Calculated properties

## BeCdSe<sub>2</sub> (Cm), -2.25% biaxial strain in the (010) plane, other dimensions held
TASK results
calculated band gap E<sub>g</sub>: 3.2 eV

## AgCuHgGeS<sub>4</sub> (I-4)
M06-SX results
calculated band gap E<sub>g</sub>: 1.4 eV